PBE run on Ga2NiTe4 (space group P-42m, No. 111) finished: volume = 30 Å³/atom
HSE06 run on BiSbSe3, nanosheet, +2% biaxial strain in its plane (remark: doubtful) finished: ionization energy = 6.1 eV
PBEsol run on AlNb2N3 (space group P-6m2, No. 187) finished: energy of formation = -1.2 eV/atom
PBEsol run on FeMnBi2O6 (space group R3, No. 146), -1% biaxial strain in the (0001) plane finished: volume = 12 Å³/atom
LDA run on hexagonal CdS finished: computed band gap = 1.0 eV; vs experimental value: band gap 2.4 eV (greenockite)
PW91+SOC run on SnHf5N6 (space group C2/m, No. 12), +2.4% biaxial strain in the (010) plane finished: density of states within about 0.4 eV of the Fermi level = 0.293 states/eV per atom
PET-OMAD-S (machine-learned potential) run on LuH2Cl (space group P6/mmm, No. 191) finished: energy of formation = -1.0 eV/atom
PBE run on SnAl2PbO6 (space group P4/mmm, No. 123) finished: lowest optical phonon at the zone centre (negative if imaginary) = -191.4 cm⁻¹
revTPSS run on MoW2Ge3Si3 (space group I4mm, No. 107), +2% biaxial strain in the (001) plane finished: volume = 15 Å³/atom
LDA run on InB4N3As2 (space group Cm, No. 8) (remark: doubtful: the gap is so narrow that the bands may be crossed or inverted) finished: computed band gap = 0.0 eV
PBE+D3(BJ) run on ordered SnS0.5Se1.5 (space group P-3m1, No. 164) (remark: doubtful) finished: density of states within about 0.4 eV of the Fermi level = 0.397 states/eV per atom
PBE run on GeHfO3 (space group Amm2, No. 38), on the lattice of GeTiO3 finished: hole mass (harmonic mean over directions) = 0.709 m_e
MACE-MPA-0 (machine-learned potential) run on Y2ScInN4 (space group P2/m) finished: energy of formation = -1.3 eV/atom
r2SCAN run on ordered InP0.375As0.625 (space group Pm, No. 6) finished: shortest distance from As to its first shell of neighbours = 2.620 Å, longest distance from As to its first shell of neighbours = 2.646 Å
PBE run on PdTeSe (space group C2/m, No. 12), -0.75% uniaxial strain along [010] finished: density of states within about 0.2 eV of the Fermi level = 0.461 states/eV per atom, energy relative to the unstrained cell = 0.300 meV/atom, uniaxial stress, positive in tension = -0.550 GPa
PBE+D3(BJ) run on SnGa2Cd3O8 (space group Cm, No. 8), -1.2% biaxial strain in the (001) plane finished: computed smallest direct gap = 0.634 eV